First-principles data

| crystal | space group | case | functional | average bond length at the dopant site (16 nearest neighbors) [Å] |
|---|---|---|---|---|
| Sr2Ag4GaSn3 | C222 | La substituting for Sr, 1 in 6 | DFT (r2SCAN) | 3.589 |